orthorhombic barium calcium titanium oxide Ba$_{2}$CaTi$_{3}$O$_{9}$ (space group Amm2)
functional: r²SCAN
volume: 12.5 Å3/atom